Crystal, Symmetry, System, Theory, Result
zinc-blende GeSi, F-43m, "Sb on Si's site, ordered model, charge +1", hybrid DFT (HSE06), Sb–Ge distance to the 4 nearest Ge neighbors 2.60 Å; Sb–Ge bond-stretching force constant (4 nearest Ge neighbours) 7.2 eV/Å²
diamond-cubic Ge, Fd-3m, "substitutional antimony atom, charge +1", DFT (PBEsol), Sb–Ge distance to the 4 nearest Ge neighbors 2.64 Å